When silver lanthanum tungstate (space group I-4) is calculated with HSE12s, the calculated energy band gap is 4.80 eV. When a (110)-oriented surface of CuSnSb (space group F-43m) (9.1 Å film) is calculated with TASK, the calculated energy band gap is 0.00 eV. We ran SCAN on ScBiO4 (space group Cmmm) and found that its calculated energy band gap is 0.58 eV. When a (10-10)-oriented surface of Pb2CdSe3 (space group P-3m1) (10.9 Å film) is calculated with HSE, the calculated energy band gap is 1.37 eV. When a (110)-oriented surface of Tl4InBr5 (space group I4/m) (14.6 Å film) is calculated with vdW-DF2, the calculated energy band gap is 2.21 eV. We ran HSE on a (100)-oriented surface of SrAg2Al2 (space group I4/mmm) (6.5 Å film) and found that its calculated energy band gap is 0.00 eV. When a (10-10) film of Nb6CN2 (about 9 Å thick (on the ordered crystal's own axes), with Ti for the outermost Nb) is calculated with optPBE-vdW, the calculated energy band gap is 0.00 eV. When a (11-20)-oriented surface of Y2ScN3 (space group P-3m1) (5.0 Å film) is calculated with HSE, the calculated energy band gap is 0.76 eV. When a (100)-oriented surface of LaIrSbO (space group P4/nmm) (6.3 Å film) is calculated with vdW-DF-C09, the calculated energy band gap is 0.00 eV. When Au3Zn2Cu6 (space group C2/m) is calculated with HSE, the calculated energy band gap is 0.00 eV. We ran DFT-LDA on Se3S (space group P1) and found that its calculated energy band gap is 0.86 eV. We ran HSE06+D3(BJ) on SbSeCl (space group P3m1) and found that its calculated energy band gap is 1.46 eV.